{"compound": "LaO6PtSb", "space_group": "P312, #149", "system": "+1.6% biaxial strain in the (0001) plane, other dimensions held", "method": "PBEsol", "remark": "without LO-TO splitting", "highest zone-center phonon [cm⁻¹]": 638}
{"compound": "Mg2HfO4", "space_group": "Fd-3m", "system": "at 12 GPa", "method": "PBEsol", "remark": "without LO-TO splitting", "highest zone-center phonon [cm⁻¹]": 834}